DFT results

2H-Ge, B_Ge center by r2SCAN with HSE06 band edges => charge-state transition level (0/-) referenced to the VBM 0.02 eV, charge-state transition level (0/-) under the CBM 0.37 eV [expt.: Ge (Fd-3m): defect level above the valence band = 0.0104 eV (for B, 300 K, acceptor); Ge (diamond, Fd-3m): defect level above the valence band = 0.0104 eV (for B, acceptor)]
BaRu6O12 [P4/n], neutral O vacancy, site 8g at 0.05 0.4 0.92, O-rich by r2SCAN => formation energy 3.17 eV
(10-1) K2PaF7 surface [C2/c, No. 15], outermost layer F, subsurface K, from the bulk band edges by r2SCAN => ionization potential 8.33 eV
Sr6CaHf(BO3)6 [R-3, No. 148], F_O center, Wyckoff position 18f (0.01, 0.26, 0.19) by HSE06 (remark: further charges may be stable) => charge-state transition level (+/-) referenced to the VBM 4.95 eV, charge-state transition level (+/-) under the CBM 1.51 eV
rock-salt LiH, Cr_Li center by HSE06 => charge-state transition level (+/0) referenced to the VBM 2.81 eV, charge-state transition level (+/0) under the CBM 1.16 eV
Cs2GeCl6 [Fm-3m, No. 225], Cl_i center by r2SCAN+rVV10 with HSE06 band edges => E_ZPL (hole capture, initial charge -1) 1.82 eV, lattice reorganization energy λ (h⁺ capture, initial q = -1) 0.33 eV, vertical emission energy for radiative hole capture by the -1 state 1.49 eV, emission linewidth at room temperature for hole capture by the -1 charge state 0.33 eV
CdZnTe2 [P3m1], Al on Zn's site, in the growth that favours it most by r2SCAN+rVV10 with HSE06 band edges => formation energy in the +1 charge state with the Fermi level at the valence band maximum -0.71 eV, formation energy in the 0 charge state with the Fermi level at the valence band maximum 0.96 eV, formation energy in the -1 charge state with the Fermi level at the valence band maximum 2.98 eV
MgCdZn2Se4 [I-42m, No. 121], F_Se center by HSE06 => charge-state transition level (+/-) referenced to the VBM 2.14 eV, charge-state transition level (+/-) under the CBM 0.29 eV
Ga2O3, N migration by the interstitial mechanism, β-phase, charge +1, unpaired electrons: 2 by CCSD(T) embedded in RPA+ (remark: If the spin changes on the way, to 0 unpaired electrons, the barrier in r2SCAN could be as low as 1.16 eV, or lower if opposite spins part; If the spin changes on the way, to 0 unpaired electrons, the barrier in HSE06 could be as low as 1.17 eV, or lower if opposite spins part; In r2SCAN, in the smaller cell, this record's own spin lies at only 1.11 eV at the highest saddle of the path with 0 unpaired electrons; this method missed its lab check) => barrier height for migration in the [0 1 0] direction 1.84 eV
HfZrO4 [Pc, No. 7], F_O–Si_Hf, ordered alloy structure by HSE06 (remark: some electrons of F_O–Si_Hf(-3) may be the host's own; another spin is within 0.1 eV) => net magnetic moment of the defect with charge -3 0 μB
2H-AlN, C_N–S_N by PBE0 => charge-state transition level (2+/+) referenced to the VBM 0.77 eV, charge-state transition level (+/0) referenced to the VBM 1.72 eV
(11-20) Mg3IrO6 surface [R-3, No. 148], outermost layer O, subsurface 2 Mg, from the bulk band edges by HSE06 => ionization potential 6.91 eV
wurtzite-derived ZnSiN2, V_N center, Wyckoff position 4a (0.11, 0.15, 0.41) by r2SCAN with HSE06 band edges (remark: further charges may be stable) => charge-state transition level (-/2-) referenced to the VBM 4.66 eV, charge-state transition level (-/2-) under the CBM 0.19 eV
Li4Ca2MgSi2N6 [C2/m, No. 12], La_Ca center, in the growth environment that most promotes this defect by r2SCAN with HSE06 band edges (remark: further charges may be stable) => formation energy (E_F = E_g/2) 0.76 eV
CsLiCN2 [P2/c, No. 13], K_Cs center by r2SCAN with HSE06 band edges => charge-state transition level (0/-) referenced to the VBM 3.89 eV, charge-state transition level (0/-) under the CBM 0.13 eV
Sr2MgSb2 [Cmc21, No. 36], Sb_i center, in the growth environment that most promotes this defect by r2SCAN+rVV10 with HSE06 band edges => formation energy in the +3 charge state with the Fermi level at the valence band maximum 1.30 eV, formation energy in the +2 charge state with the Fermi level at the valence band maximum 1.03 eV, formation energy in the 0 charge state with the Fermi level at the valence band maximum 1.64 eV, formation energy in the -1 charge state with the Fermi level at the valence band maximum 2.33 eV, formation energy in the -2 charge state with the Fermi level at the valence band maximum 4.42 eV
(112) Cd2TeSe surface [P-4m2, No. 115], outermost layer Cd, subsurface CdTeSe, from the bulk band edges by r2SCAN+rVV10 => ionization potential 5.65 eV
(010) Li8Bi2PdO10 surface [C2/m, No. 12], outermost layer Li8Bi2PdO10, subsurface Li8Bi2PdO10, from the bulk band edges by r2SCAN => CBM depth below vacuum 3.84 eV
(0001) LuIr3B2 surface [P6/mmm, No. 191], outermost layer a half layer of LuB2, subsurface 3 Ir by r2SCAN => displacement of surface lutetium atoms away from the middle of the slab -0.13 Å, displacement of surface boron atoms away from the middle of the slab -0.31 Å
Cd7ZnTe8 [F-43m, No. 216], Ni_Zn center, in the growth environment that most promotes this defect by r2SCAN+rVV10 with HSE06 band edges => formation energy in the +1 charge state with the Fermi level at the valence band maximum 0.68 eV, formation energy in the 0 charge state with the Fermi level at the valence band maximum 0.74 eV, formation energy in the -1 charge state with the Fermi level at the valence band maximum 1.86 eV, formation energy in the -2 charge state with the Fermi level at the valence band maximum 3.92 eV
orthorhombic LaInO3 [Pnma], interstitial H, in the growth that favours it most by r2SCAN with HSE06 band edges => formation energy (E_F = E_g/2) 0.61 eV
Ba3InO [Pm-3m], (110) surface, ending in half a plane of Ba over BaInO by r2SCAN+rVV10 => displacement of surface barium atoms away from the middle of the slab -0.35 Å
hexagonal La2O3 [P-3m1], N on O's site next to Y on La's site by r2SCAN (remark: the host may rearrange around N_O–Y_La(+3); the host may rearrange around N_O–Y_La(+2)) => charge-state transition level (3+/2+) referenced to the VBM 0.99 eV
Mo5B2P [I4/mcm, No. 140], V_P^{0} center, P-rich limit by r2SCAN => formation energy without structural relaxation 3.10 eV, ΔM_net 0.0 μB
Ba2MgMoO6 [Fm-3m, No. 225], Nb_Mo center by r2SCAN with HSE06 band edges (remark: further charges may be stable) => number of unpaired electrons per defect of charge 0 1, number of unpaired electrons per defect of charge -1 0.00
Bi2O2(SO4) [C2/c, No. 15], (110) surface, outermost layer Bi, subsurface Bi and 5 O by r2SCAN => direction-averaged surface stress (tensile positive) 0.2 N/m
monoclinic ZrO2 [P21/c], Sr on Zr's site by PBE0 (remark: the host may rearrange around Sr_Zr(+2)) => metastable charge-state transition level (2+/+) referenced to the VBM 0.91 eV
NbRuSb half-Heusler, N_Sb center by r2SCAN with HSE06 band edges => number of unpaired electrons per defect of charge 0 0.00, number of unpaired electrons per defect of charge -1 1
(10-10) ScFeGe surface [P-62m, No. 189], outermost layer Sc, subsurface Ge by r2SCAN => E_vac − E_F 3.14 eV
(121) GdScS3 surface [Pnma, No. 62], outermost layer S, subsurface 2 S, S and S by r2SCAN => direction-averaged surface stress (tensile positive) 0.8 N/m
beta-SrCN2, La_Sr center by r2SCAN with HSE06 band edges (remark: further charges may be stable) => number of unpaired electrons per defect of charge +1 0.00, number of unpaired electrons per defect of charge 0 1
Ba2LaBiO6 [C2/m, No. 12], V_O center, Wyckoff position 4i (0.27, 0, 0.19), at the chemical potential limit that most favours the defect by r2SCAN with HSE06 band edges (remark: further charges may be stable) => formation energy (E_F = E_g/2) 0.48 eV